an interstitially incorporated N₂ molecule in underdense amorphous InGaZnO₄ (density 4.75 g cm⁻³) (charge 0, as an N2 molecule, with N bonded to no metal, and N bonded to no metal) was studied in r2SCAN (remark: a learned potential made the glass), where its r(N–N) equals 1.093 Å, its highest harmonic vibrational frequency of the defect atoms (host fixed) equals 2418 cm^-1 and its average Bader charge of those N atoms equals -0.01 e.